a 4-layer stack of BN in Ab Bc Ab Bc stacking, sites lettered from the bottom, anions in capitals, doped by two symmetric gates, carriers at 300 K, atoms held fixed by rev-vdW-DF2 with spin-orbit coupling (remark: not checked against measurements) => fraction of free carriers localised on layer 1 from the bottom at a hole concentration of 3×10¹³ cm⁻² 0.46, fraction of free carriers localised on layer 2 from the bottom at a hole concentration of 3×10¹³ cm⁻² 0.04, fraction of free carriers localised on layer 3 from the bottom at a hole concentration of 3×10¹³ cm⁻² 0.20, fraction of free carriers localised on layer 4 from the bottom at a hole concentration of 3×10¹³ cm⁻² 0.29, fraction of free carriers localised on layer 1 from the bottom at a hole concentration of 1×10¹³ cm⁻² 0.49, fraction of free carriers localised on layer 2 from the bottom at a hole concentration of 1×10¹³ cm⁻² 0.06
MoS2 (4 ML, layer sequence AbA BcB AbA BcB), stacking read from the bottom up, capitals denote anions, electrostatically doped in a symmetric double-gate geometry, carrier temperature 300 K, ions clamped by r2SCAN+rVV10 (remark: not checked against measurements) => fraction of free carriers localised on layer 1 from the bottom at a hole concentration of 3×10¹³ cm⁻² 0.17, fraction of free carriers localised on layer 2 from the bottom at a hole concentration of 3×10¹³ cm⁻² 0.34, fraction of free carriers localised on layer 3 from the bottom at a hole concentration of 3×10¹³ cm⁻² 0.31, fraction of free carriers localised on layer 4 from the bottom at a hole concentration of 3×10¹³ cm⁻² 0.18, fraction of free carriers localised on layer 1 from the bottom at a hole concentration of 1×10¹³ cm⁻² 0.12, fraction of free carriers localised on layer 2 from the bottom at a hole concentration of 1×10¹³ cm⁻² 0.40